Simulation summary

The (010) surface of TiNb2Mo3 in Cmm2 (4.5 Å film) was studied in r²SCAN, where its DOS within ~0.2 eV of E_F equals 1.176 states/eV per atom.

Within r²SCAN, a (001)-oriented SnTi₄Te₈ surface in F-43m, #216 (11.2 Å thick film) is found to have a DOS within ~0.2 eV of E_F of 0.412 states/eV per atom, a spin polarization near the Fermi level of 78.09 % and a largest on-site spin moment of 0.954 μB.

a (100)-oriented Ru₂SrBaO₆ surface in I-42m, #121 (5.6 Å thick film) was studied in r²SCAN, where its DOS within ~0.2 eV of E_F equals 0.316 states/eV per atom, its spin polarization near the Fermi level equals -92.67 % and its largest on-site spin moment equals 1.112 μB.

The (11-20) surface of RuB in P-6m2 (9.9 Å film) was studied in r²SCAN, where its DOS within ~0.2 eV of E_F equals 0.414 states/eV per atom.

Within r2SCAN+SOC, a (010)-oriented Mo₅V₆Ti surface in Cmmm, #65 (6.5 Å thick film) is found to have a DOS within ~0.2 eV of E_F of 1.247 states/eV per atom.

Within HSE, a (100)-oriented sodium ozonide surface in Imm2, #44 (9.3 Å thick film) (remark: doubtful: the cells may differ in a second way, such as a distortion that only some of them made, so their differences needn't come from the stated change) is found to have a DOS within ~0.2 eV of E_F of 0.407 states/eV per atom.

a (110)-oriented Ag₂Au₆Ge surface in Cmmm, #65 (13.8 Å thick film) was studied in GGA-PBEsol, where its DOS within ~0.2 eV of E_F equals 0.366 states/eV per atom.

a (10-10)-oriented Rh₂Cr surface in P-62m, #189 (12.2 Å thick film) was studied in GGA-PBEsol, where its DOS within ~0.2 eV of E_F equals 1.262 states/eV per atom, its spin polarization near the Fermi level equals 8.87 % and its largest on-site spin moment equals 2.263 μB.

Within r²SCAN, the (001) surface of HfTi5In6 in Immm (6.3 Å film) is found to have a DOS within ~0.2 eV of E_F of 1.284 states/eV per atom.

a (001)-oriented Au₉Mg₂ surface in C2/m, #12 (18.7 Å thick film) was studied in HSE, where its DOS within ~0.2 eV of E_F equals 0.232 states/eV per atom.

The (10-10) surface of ScHfP2 in R-3m (4.2 Å film) was studied in optB88-vdW, where its DOS within ~0.2 eV of E_F equals 0.512 states/eV per atom.

Within GGA-PBEsol, the (001) surface of Ba2VO4 in I4/mmm (13.3 Å film) is found to have a DOS within ~0.2 eV of E_F of 0.430 states/eV per atom, a spin polarization near the Fermi level of 83.43 % and a largest on-site spin moment of 0.527 μB.

Within HISS, the (100) surface of Au4In2SnSb in I4/mmm (5.6 Å film) (remark: doubtful) is found to have a DOS within ~0.2 eV of E_F of 0.298 states/eV per atom.

LaCa₄Sr₂ in P3m1, #156 was studied in GGA-PBEsol, where its DOS within ~0.2 eV of E_F equals 1.447 states/eV per atom, its isotropic shear modulus μ (Hill approximation) equals 7.08 GPa, its Hill-averaged Young's modulus equals 18.64 GPa, its c11 equals 27.11 GPa, its c12 equals 15.33 GPa and its c13 equals 8.37 GPa.

a (100)-oriented Ag₅Zr surface in C2/m, #12 (13.1 Å thick film) was studied in HSE, where its DOS within ~0.2 eV of E_F equals 0.429 states/eV per atom.

Within r²SCAN, a (100)-oriented InBa₂O₄ surface in I4/mmm, #139 (10.5 Å thick film) is found to have a DOS within ~0.2 eV of E_F of 1.201 states/eV per atom.

Within GGA-PBEsol, a (010)-oriented Rh₅RuY₆ surface in Cmmm, #65 (14.3 Å thick film) is found to have a DOS within ~0.2 eV of E_F of 0.584 states/eV per atom.

Within rev-vdW-DF2, a nanosheet of Nb₂CSe₂ in R-3m, #166 (N = 2 layers) is found to have a DOS within ~0.2 eV of E_F of 0.233 states/eV per atom.

Within r2SCAN+rVV10, CoIrSrB₂ in I-4m2, #119 is found to have a DOS within ~0.2 eV of E_F of 0.202 states/eV per atom.

Within GAM, Ru₄NbTi₃ in P4/mmm, #123 is found to have a DOS within ~0.2 eV of E_F of 0.441 states/eV per atom.

Within GGA-PBEsol, a (001)-oriented lanthanum monoxide surface in I-43m, #217 (11.1 Å thick film) is found to have a DOS within ~0.2 eV of E_F of 0.556 states/eV per atom.

a (100)-oriented Pt₂FeTa surface in I4/mmm, #139 (3.8 Å thick film) was studied in v2-sregTM, where its DOS within ~0.2 eV of E_F equals 0.922 states/eV per atom and its largest on-site spin moment equals 2.657 μB.

Within HSE, a (100)-oriented Nb₂Hf₂CN₂ surface in Imm2, #44 (6.6 Å thick film) is found to have a DOS within ~0.2 eV of E_F of 0.404 states/eV per atom.

The (10-10) surface of TaIrRh in P63/mmc (7.6 Å film) was studied in r²SCAN, where its DOS within ~0.2 eV of E_F equals 0.662 states/eV per atom.